DFT results

crystal	symmetry	theory	shear modulus (Hill average) [GPa]	Young's modulus (Hill average) [GPa]	elastic constant C11 [GPa]	elastic constant C12 [GPa]	elastic constant C13 [GPa]	elastic constant C33 [GPa]
MgGa2	I4/mmm	PET-OMat-S (machine-learned potential)	4.89	14.10	51.71	28.14	40.76	57.95